Calculated properties

orthorhombic calcium zinc sulfide (CaZnS₂) (Pmn2₁, no. 31) was studied in r2SCAN+rVV10, where its ρ equals 3.37 g/cm3, its decomposition energy ΔE_d (compound minus competing phases) equals 137 meV atom⁻¹ and its cohesive energy E_c equals 4.11 eV per atom.

Within r2SCAN+U, orthorhombic bismuth vanadium oxide (Bi₂VO₅) (Ama2, no. 40) is found to have a ρ of 8.13 g/cm3 and a decomposition energy ΔE_d (compound minus competing phases) of 112 meV atom⁻¹.

monoclinic lithium copper germanide (LiCu₃Ge) (P2₁/m, no. 11) was studied in r2SCAN, where its ρ equals 7.33 g/cm3, its decomposition energy ΔE_d (compound minus competing phases) equals 42 meV atom⁻¹, its cohesive energy E_c equals 3.53 eV per atom and its total DOS at the Fermi energy equals 0.24 per eV per atom.

orthorhombic CdGaO₄B (Ccc2, no. 37) was studied in r2SCAN, where its ρ equals 4.69 g/cm3, its decomposition energy ΔE_d (compound minus competing phases) equals 12 meV atom⁻¹ and its cohesive energy E_c equals 5.12 eV per atom.

Within r2SCAN, monoclinic calcium cobalt niobium oxide (Ca₃CoNb₂O₉) (P2₁/c, no. 14) is found to have a ρ of 4.73 g/cm3, a decomposition energy ΔE_d (compound minus competing phases) of -4 meV atom⁻¹ and a cohesive energy E_c of 6.25 eV per atom.

Hf2ZnN (P63/mmc) (no spin) was studied in r2SCAN, where its ρ equals 11.67 g/cm3, its cohesive energy E_c equals 5.79 eV per atom and its total DOS at the Fermi energy equals 0.369 per eV per atom.

Within r2SCAN+rVV10, tetragonal silver indium gallium telluride (Ag₂InGaTe₄) (I-4, no. 82) is found to have a ρ of 5.95 g/cm3, a decomposition energy ΔE_d (compound minus competing phases) of 2 meV atom⁻¹ and a cohesive energy E_c of 3.07 eV per atom.

Rb2Zn5Sb4 (Cmcm) was studied in r2SCAN+rVV10, where its ρ equals 5.68 g/cm3, its decomposition energy ΔE_d (compound minus competing phases) equals -2 meV atom⁻¹, its cohesive energy E_c equals 2.24 eV per atom and its total DOS at the Fermi energy equals 0.02 per eV per atom.

monoclinic Pr₂C₂H (P2₁/m, no. 11) was studied in r2SCAN, where its ρ equals 5.86 g/cm3, its decomposition energy ΔE_d (compound minus competing phases) equals 10 meV atom⁻¹ and its total DOS at the Fermi energy equals 0.41 per eV per atom.

tetragonal potassium strontium nitride (KSrN₄) (I4₁/amd, no. 141) was studied in r2SCAN+rVV10, where its ρ equals 3.14 g/cm3, its decomposition energy ΔE_d (compound minus competing phases) equals 42 meV atom⁻¹, its cohesive energy E_c equals 4.13 eV per atom and its total DOS at the Fermi energy equals 0.40 per eV per atom.

K2NiF4-type MoSr₂O₄ was studied in r2SCAN, where its ρ equals 5.61 g/cm3, its decomposition energy ΔE_d (compound minus competing phases) equals -7 meV atom⁻¹, its cohesive energy E_c equals 5.69 eV per atom and its total DOS at the Fermi energy equals 0.14 per eV per atom.

trigonal AlSiCN (P3m1, no. 156) was studied in optB86b-vdW, where its ρ equals 3.20 g/cm3 and its decomposition energy ΔE_d (compound minus competing phases) equals 39 meV atom⁻¹.

Within r2SCAN, tetragonal tantalum gallium silicide (Ta₄GaSi) (I422, no. 97) is found to have a ρ of 13.88 g/cm3, a decomposition energy ΔE_d (compound minus competing phases) of 25 meV atom⁻¹, a cohesive energy E_c of 7.01 eV per atom and a total DOS at the Fermi energy of 0.48 per eV per atom.

Within r2SCAN, tetragonal Yb-Pb compound YbPb (P4/mmm, no. 123) is found to have a ρ of 11.15 g/cm3, a decomposition energy ΔE_d (compound minus competing phases) of -18 meV atom⁻¹ and a cohesive energy E_c of 3.06 eV per atom.

Sr5In3 (I4/mcm) was studied in r2SCAN, where its ρ equals 4.08 g/cm3, its decomposition energy ΔE_d (compound minus competing phases) equals 11 meV atom⁻¹, its cohesive energy E_c equals 2.47 eV per atom and its total DOS at the Fermi energy equals 0.72 per eV per atom.

LaMg5Ga2 (Immm) was studied in r2SCAN, where its ρ equals 3.60 g/cm3, its decomposition energy ΔE_d (compound minus competing phases) equals 29 meV atom⁻¹, its cohesive energy E_c equals 2.57 eV per atom and its total DOS at the Fermi energy equals 0.36 per eV per atom.

Within r2SCAN, tetragonal Ru₅Ta₂SiB₂ (P4/mbm, no. 127) is found to have a ρ of 12.21 g/cm3, a decomposition energy ΔE_d (compound minus competing phases) of -113 meV atom⁻¹, a cohesive energy E_c of 7.13 eV per atom and a total DOS at the Fermi energy of 0.29 per eV per atom.

Within r2SCAN, LiTi2S4 (C2/m) is found to have a ρ of 3.04 g/cm3, a decomposition energy ΔE_d (compound minus competing phases) of -6 meV atom⁻¹, a cohesive energy E_c of 4.86 eV per atom and a total DOS at the Fermi energy of 0.44 per eV per atom.

monoclinic scandium zirconium nitride (Sc₆Zr₂N) (C2/c, no. 15) was studied in r2SCAN, where its ρ equals 3.97 g/cm3, its decomposition energy ΔE_d (compound minus competing phases) equals 57 meV atom⁻¹, its cohesive energy E_c equals 4.92 eV per atom and its total DOS at the Fermi energy equals 0.73 per eV per atom.

Within r2SCAN+D4, α-bismuth is found to have a ρ of 9.66 g/cm3, a decomposition energy ΔE_d (compound minus competing phases) of 0 meV atom⁻¹ and a total DOS at the Fermi energy of 0.08 per eV per atom. Measurements on it find a density of 9.8 g/cm³ (A7, 293 K).

Within r2SCAN+rVV10, TeO2 (P212121) is found to have a ρ of 5.83 g/cm3, a decomposition energy ΔE_d (compound minus competing phases) of -59 meV atom⁻¹ and a cohesive energy E_c of 3.85 eV per atom. As measured, TeO2 (P41212) has a cohesive energy of 3.57 eV per atom (heats of formation). As measured, TeO2 (paratellurite, P41212) has a density of 6 g/cm³ (293 K).

Within r2SCAN, AgCd3InS5 (P1) is found to have a ρ of 4.77 g/cm3, a decomposition energy ΔE_d (compound minus competing phases) of 5 meV atom⁻¹ and a cohesive energy E_c of 3.03 eV per atom.

tetragonal Ag₂KAsO₄ (I-42m, no. 121) was studied in r2SCAN+rVV10, where its ρ equals 5.46 g/cm3, its decomposition energy ΔE_d (compound minus competing phases) equals -18 meV atom⁻¹ and its cohesive energy E_c equals 3.87 eV per atom.

orthorhombic hafnium molybdenum silicide (HfMoSi) (Pnma, no. 62) was studied in r2SCAN, where its ρ equals 10.18 g/cm3, its decomposition energy ΔE_d (compound minus competing phases) equals -63 meV atom⁻¹, its cohesive energy E_c equals 6.29 eV per atom and its total DOS at the Fermi energy equals 0.38 per eV per atom.

orthorhombic terbium osmium boride (Tb₃OsB₇) (Cmcm, no. 63) was studied in r2SCAN, where its ρ equals 9.46 g/cm3, its decomposition energy ΔE_d (compound minus competing phases) equals -9 meV atom⁻¹ and its total DOS at the Fermi energy equals 0.14 per eV per atom.

Within r2SCAN, Sc3PdGa3 (C2/m) is found to have a ρ of 5.63 g/cm3, a decomposition energy ΔE_d (compound minus competing phases) of 15 meV atom⁻¹, a cohesive energy E_c of 4.29 eV per atom and a total DOS at the Fermi energy of 0.49 per eV per atom.

Within HSE06, hexagonal titanium molybdenum nitride (TiMoN₂) (P6₃/mmc, no. 194) is found to have a ρ of 7.48 g/cm3 and a decomposition energy ΔE_d (compound minus competing phases) of 237 meV atom⁻¹.

V2Mn3Al (Cmmm) was studied in r2SCAN, where its ρ equals 5.94 g/cm3, its decomposition energy ΔE_d (compound minus competing phases) equals 3 meV atom⁻¹, its cohesive energy E_c equals 4.08 eV per atom and its total DOS at the Fermi energy equals 0.31 per eV per atom.

Within r2SCAN+U+rVV10, Sr2CuO3Cl (P4/nmm) is found to have a ρ of 5.01 g/cm3 and a decomposition energy ΔE_d (compound minus competing phases) of 32 meV atom⁻¹.

Within r2SCAN, orthorhombic palladium indium antimonide (Pd₂InSb) (Pmn2₁, no. 31) (spin-restricted) is found to have a ρ of 9.57 g/cm3, a cohesive energy E_c of 3.79 eV per atom and a total DOS at the Fermi energy of 0.267 per eV per atom.

MgCdTe2 (R3m) was studied in r2SCAN, where its ρ equals 4.72 g/cm3, its decomposition energy ΔE_d (compound minus competing phases) equals 2 meV atom⁻¹ and its cohesive energy E_c equals 2.64 eV per atom.

Within r2SCAN, trigonal manganese niobium oxide (Mn₃Nb₆O₁₁) (P-3m1, no. 164) is found to have a ρ of 6.13 g/cm3, a decomposition energy ΔE_d (compound minus competing phases) of -37 meV atom⁻¹ and a cohesive energy E_c of 6.35 eV per atom.